Simulation summary

amorphous InGaZnO4 (cooled at 3 K/ps), O atom (neighbours Zn at 2.06 Å (which has 4 O), In at 2.11 Å (6 O), In at 2.23 Å (6 O), In at 2.29 Å (6 O)), defect-free, quenched sample 8 / r²SCAN ΔSCF (remark: not checked against measurements; a learned potential made the glass) / EB(O 1s) − ⟨EB(O 1s, defect-free film)⟩: -0.43 eV